DFT results

one iodine atom replacing silicon in the outermost plane of the silicon-terminated (111) face of TiSi2 in the C54 structure, a < b < c setting, I relaxes off-site by BEEF-vdW on rescaled rev-vdW-DF2 geometries (remark: the same calculation in rev-vdW-DF2 missed its lab check on pure metals; the clean surface is partly reconstructed) -> E_f(I_Si) vs. HI(g) − 0.5 H2(g) and solid Si -1.42 eV, solute segregation energy (zero at the corresponding site 4.4 Å deep, negative where this site is more stable) -4.35 eV
Ni substituting for one Rh atom at a depth of 5.2 Å in Rh(110) by BEEF-vdW on rescaled rev-vdW-DF2 geometries (remark: the same calculation in rev-vdW-DF2 missed its lab check on pure metals) -> ΔE_subst with ferromagnetic Ni(s) as source and Rh(s) as sink 0.14 eV
Mo-doped Ir(100) (one substitutional Mo in the topmost layer) by RPBE on rescaled rev-vdW-DF2 geometries (remark: the same calculation in rev-vdW-DF2 missed its lab check on pure metals; the real surface reconstructs, unlike this one) -> E_f(Mo_Ir) with respect to solid Mo and Ir -0.45 eV, solute segregation energy (zero at the corresponding site 3.8 Å deep, negative where this site is more stable) 0.49 eV
one Ga-for-Si substitution 0.5 Å deep in tetragonal MoSi2(112) with Si termination by r²SCAN+rVV10 on rescaled rev-vdW-DF2 geometries (remark: the same calculation in rev-vdW-DF2 missed its lab check on pure metals) -> E_form(Ga_Si) with respect to GaH3(g) − 3/2 H2(g) and solid Si -1.54 eV, solute segregation energy (zero at the corresponding site 4.4 Å deep, negative where this site is more stable) -0.56 eV
Pt in place of one Ru atom 2.3 Å below the stepped Ru(10-15) surface by RPBE on rescaled rev-vdW-DF2 geometries (remark: the same calculation in rev-vdW-DF2 missed its lab check on pure metals) -> E_f(Pt_Ru) with respect to solid Pt and Ru 0.20 eV, solute segregation energy (zero at the corresponding site 3.9 Å deep, negative where this site is more stable) 0.21 eV
Cu_Ni in NiSi(111) (Ni/Si-terminated, site depth 1.7 Å), b < a < c setting by BEEF-vdW on rescaled rev-vdW-DF2 geometries (remark: the same calculation in rev-vdW-DF2 missed its lab check on pure metals) -> Cu-for-Ni substitutional energy E_subst (reference states: pure solid Cu, pure ferromagnetic solid Ni) 1.13 eV, solute segregation energy (zero at the corresponding site 4.0 Å deep, negative where this site is more stable) -0.14 eV
Al3Sc(111) surface (Al/Sc-terminated) containing one Sc_Al defect at a depth of 2.5 Å by RPBE on rescaled rev-vdW-DF2 geometries (remark: the same calculation in rev-vdW-DF2 missed its lab check on pure metals) -> E_f(Sc_Al) with respect to solid Sc and Al 0.66 eV, solute segregation energy (zero at the corresponding site 4.9 Å deep, negative where this site is more stable) -0.08 eV
Mg in place of one Ni atom 0.7 Å below the Ni-terminated δ-Ni2Si(100) surface, axes b < a < c, Mg relaxes off the site by BEEF-vdW on rescaled rev-vdW-DF2 geometries (remark: the same calculation in rev-vdW-DF2 missed its lab check on pure metals; the clean slab may be magnetic) -> Mg-for-Ni substitutional energy E_subst (reference states: pure solid Mg, pure ferromagnetic solid Ni) 0.23 eV
stepped Mo(321) with one Mo atom at a depth of 0.7 Å replaced by Ti by RPBE on rescaled rev-vdW-DF2 geometries (remark: the same calculation in rev-vdW-DF2 missed its lab check on pure metals) -> E_f(Ti_Mo) with respect to solid Ti and Mo -0.89 eV, solute segregation energy (zero at the corresponding site 4.0 Å deep, negative where this site is more stable) -0.10 eV
one As-for-Si substitution 0.5 Å deep in tetragonal WSi2(112) with Si termination by BEEF-vdW on rescaled rev-vdW-DF2 geometries (remark: the same calculation in rev-vdW-DF2 missed its lab check on pure metals) -> E_form(As_Si) with respect to AsH3(g) − 3/2 H2(g) and solid Si -0.98 eV, solute segregation energy (zero at the corresponding site 4.4 Å deep, negative where this site is more stable) -1.11 eV